{"formula": "BaRuN3", "sg": "Cmcm, no. 63", "xc": "MACE-MPA-0 (machine-learned potential)", "VRH shear modulus G [GPa]": 24.16, "aggregate Young's modulus Y (VRH) [GPa]": 65.55, "Poisson's ratio νH in the Hill approximation": 0.356, "longitudinal wave velocity of the polycrystalline aggregate [km s⁻¹]": 4.413, "transverse wave speed cT in a polycrystalline solid [km s⁻¹]": 2.084, "Debye temperature (elastic) [K]": 272.9}